Calculated properties

DFT (LDA) predicts that SrPdAuSn2 intermetallic [P4/nmm] (remark: doubtful: it includes the strain energy of another functional's geometry) has a formation energy of -0.66 eV/atom.
HISS gives BaLa2Pt intermetallic [R-3m] an electronic DOS in a window of about ±0.2 eV centered on the Fermi energy of 1.195 states/eV per atom and an average vF of 2.041 10⁵ m/s.
DFT-r2SCAN predicts that francium aluminum antimonide (Fr2AlSb2) [C2/c] has a lattice constant a of 10.87 angstrom, a lattice parameter b of 15.86 angstrom and a c lattice constant of 7.140 angstrom.
r2SCAN+D3(BJ) gives barium oxide (Ba5O4) [I4/m] a volume of 24.0 Å3/atom.
HISS+SOC gives the (110) surface of VMo [Pm-3m] (10.7 Å film) (remark: doubtful: it includes the strain energy of another functional's geometry) an E_surf of 3.19 J/m2.
DFT-PBEsol predicts that Zr2NbBi intermetallic [P4/mmm] has an electronic DOS in a window of about ±0.2 eV centered on the Fermi energy of 0.635 states/eV per atom, an average vF of 4.184 10⁵ m/s, a GH of 56.63 GPa, a Hill-averaged Young's modulus of 146.8 GPa, an elastic stiffness coefficient c11 of 192.0 GPa and an elastic stiffness coefficient c12 of 99.76 GPa.
r2SCAN+SOC gives a neutral Ir interstitial in iridium rhodium silicide (Ir3RhSi4) [Pm] (32-atom supercell, elemental reference states) (remark: doubtful: it includes the strain energy of another functional's geometry) a defect formation enthalpy ΔHf of 3.14 eV.
DFT-HSE06 predicts that Cu substituting for Pd (8-fold site) in BaPd5 intermetallic [P6/mmm] (sublattice concentration 1/30) (remark: doubtful: it includes the strain energy of another functional's geometry) has a substitution energy E_sub of -0.05 eV.
DFT-PBEsol predicts that ordered Ba0.5Ca1.5PdO3 [C2] has a hole eff. mass (directional harmonic avg.) of 1.876 m_0.
SG4 gives a neutral missing Al atom in Ti5Ru4Al intermetallic [P4/mmm] (40-atom supercell) an electronic DOS in a window of about ±0.4 eV centered on the Fermi energy of 0.473 states/eV per atom.
HSE12 gives ordered Cd0.5Zn0.5Te(110) [Pmc21] (thickness t = 3.8 Å) a computed band-gap energy of 3.02 eV.
DFT (LDA) gives VAu3 intermetallic [P4/nmm] an electronic DOS in a window of about ±0.2 eV centered on the Fermi energy of 0.736 states/eV per atom.
HISS gives TaW intermetallic [Fd-3m] an electronic DOS in a window of about ±0.2 eV centered on the Fermi energy of 0.615 states/eV per atom and an average vF of 7.542 10⁵ m/s.
PBEsol+SOC predicts that a (001) slab of vanadium palladium nickel germanide (VPd2NiGe2) [P21/m] (thickness t = 7.2 Å) has an E_surf of 1.97 J/m2.
DFT-PBEsol predicts that Sn substituting for Ca in calcium oxide (CaO) (sublattice concentration 1/16) has a substitution energy E_sub of 4.40 eV.
MACE-MPA-0 (machine-learned potential) predicts that Ba substituting for Cs in CsGdS2 [R-3m] (1 in 7) has a substitution energy E_sub of -0.73 eV.
DFT-HSE06 predicts that a neutral missing O atom (4-fold site) in MgO8S2Sr [R-3] (48-atom supercell) has a computed largest spacing between adjacent energy levels near the Fermi level of 6.567 eV and a computed highest occupied to lowest unoccupied eigenvalue gap of 6.567 eV.
DFT-PBEsol predicts that scandium platinum aluminum silicide (Sc2Pt4AlSi) [Amm2] has a volume of 15.9 Å3/atom.
WC gives Se substituting for O (site 3 of 3) in tantalum oxide (Ta2O5) [Cmmm] (sublattice concentration 1/30) a computed largest spacing between adjacent energy levels near the Fermi level of 1.414 eV and a computed highest occupied to lowest unoccupied eigenvalue gap of 1.414 eV. When undoped Ta2O5 (phase not stated) is measured, the band gap is 4.2 eV (300 K).
DFT-PBEsol predicts that vanadium substituting for W (14-fold site) in Ta3W4Cr intermetallic [P4/mmm] (sublattice concentration 1/16) has a substitution energy E_sub of 0.04 eV.
r2SCAN+D3(BJ) gives the (11-20) surface of In2Ga2BAs5 [R3m] (6.0 Å film) an electron affinity of 4.39 eV.
DFT-HSE06 predicts that neutral Ge on the Hf site in ordered Hf0.5Zr0.5GeO4 [Pm] (48-atom supercell) has a computed largest spacing between adjacent energy levels near the Fermi level of 3.689 eV and a computed highest occupied to lowest unoccupied eigenvalue gap of 3.689 eV.
rVV10 predicts that an ultrathin sheet of O5SeU [P21/m] (1 monolayer) has a hole eff. mass (directional harmonic avg.) of 2.911 m_0.
DFT-HSE06 gives a neutral missing Ti atom in titanium silicide (Ti3Si) [Pm-3n] (32-atom supercell) an electronic DOS in a window of about ±0.4 eV centered on the Fermi energy of 0.932 states/eV per atom.
DFT-HSE06 gives Sr6SnGeO2 [Imm2] a volume of 26.8 Å3/atom.
MVS gives Ba3Au intermetallic [R-3m] a computed band-gap energy of 0.00 eV.
DFT-HSE06 gives copper gallium aluminum oxide (CuGa3Al2O8) [Imm2] (remark: doubtful) a computed largest spacing between adjacent energy levels near the Fermi level of 1.152 eV.
DFT-PBEsol predicts that As2S3SeSr [P1] has a polycrystalline transverse sound velocity of 1.396 km/s and a θD from the mean sound velocity of 156.8 K.
r2SCAN+SOC gives Ag6ZnGa intermetallic [P4/mmm] an electronic DOS in a window of about ±0.4 eV centered on the Fermi energy of 0.280 states/eV per atom.
DFT-PBEsol predicts that BaSr3Pd intermetallic [Pm-3m] has a Poisson's ratio νH in the Hill approximation of 0.270.
MS-B86bl predicts that strontium tin antimonide (Sr2SnSb2) [P4/mbm] (remark: doubtful) has an electronic DOS in a window of about ±0.2 eV centered on the Fermi energy of 0.541 states/eV per atom.
PET-OMat-S (machine-learned potential) predicts that Pt4AuCu [P4/mmm] has a volume of 15.4 Å3/atom.